First-principles data

sodium strontium molybdenum oxide (Na$_{3}$Sr$_{2}$MoO$_{6}$) [C2/m] / r2SCAN+U / minimum molybdenum–oxygen bond distance d$_{min}$ 2.00 Å / minimum sodium–oxygen bond distance d$_{min}$ 2.31 Å / minimum strontium–oxygen bond distance d$_{min}$ 2.45 Å
lead actinium plutonium oxide (PbAcPuO$_{6}$) [P$\bar{3}$1c] / r2SCAN+U / minimum plutonium–oxygen bond distance d$_{min}$ 2.01 Å / minimum actinium–oxygen bond distance d$_{min}$ 2.52 Å / minimum lead–oxygen bond distance d$_{min}$ 2.57 Å
strontium lanthanum silicide (Sr$_{2}$La$_{3}$Si$_{7}$) [P$\bar{6}$2m] / r²SCAN / smallest silicon–silicon separation d$_{min}$ 2.44 Å / minimum lanthanum–silicon bond distance d$_{min}$ 3.08 Å / minimum strontium–silicon bond distance d$_{min}$ 3.40 Å
CaGeF$_{6}$ [Fm$\bar{3}$m] / r²SCAN / minimum germanium–fluorine bond distance d$_{min}$ 1.80 Å / minimum calcium–fluorine bond distance d$_{min}$ 2.24 Å
Tl$_{2}$HI$_{2}$ [C2/m] / r2SCAN+rVV10 / smallest hydrogen–hydrogen separation d$_{min}$ 0.75 Å / minimum thallium–hydrogen bond distance d$_{min}$ 3.06 Å / minimum thallium–iodine bond distance d$_{min}$ 3.29 Å
intermetallic LaPd$_{6}$Al [P4/mmm] / r²SCAN / minimum palladium–aluminum bond distance d$_{min}$ 2.69 Å / smallest palladium–palladium separation d$_{min}$ 2.69 Å / minimum lanthanum–palladium bond distance d$_{min}$ 2.92 Å
intermetallic Sc$_{2}$ZrAu$_{6}$ [C2/m] / r²SCAN / minimum zirconium–gold bond distance d$_{min}$ 2.86 Å / smallest gold–gold separation d$_{min}$ 2.87 Å / minimum scandium–gold bond distance d$_{min}$ 2.88 Å
BaPd2Sn [Pmmn] / r²SCAN / minimum palladium–tin bond distance d$_{min}$ 2.71 Å / minimum barium–palladium bond distance d$_{min}$ 3.23 Å
yttrium cobalt silicide (Y$_{5}$Co$_{4}$Si$_{10}$) [P4/mbm] / r²SCAN / minimum cobalt–silicon bond distance d$_{min}$ 2.26 Å / minimum yttrium–silicon bond distance d$_{min}$ 2.81 Å
cesium potassium calcium antimonide (CsKCa$_{2}$Sb$_{2}$) [P4mm] / r2SCAN+rVV10 / minimum calcium–antimony bond distance d$_{min}$ 3.15 Å / minimum cesium–antimony bond distance d$_{min}$ 3.73 Å / minimum potassium–antimony bond distance d$_{min}$ 3.74 Å
La2Rh4Sn3As [P-4m2] / r²SCAN / minimum rhodium–arsenic bond distance d$_{min}$ 2.56 Å / minimum rhodium–tin bond distance d$_{min}$ 2.56 Å / minimum lanthanum–tin bond distance d$_{min}$ 3.37 Å
ytterbium technetium oxide (YbTc$_{2}$O$_{8}$) [P$\bar{3}$m1] / r2SCAN+rVV10 / minimum technetium–oxygen bond distance d$_{min}$ 1.69 Å / minimum ytterbium–oxygen bond distance d$_{min}$ 2.25 Å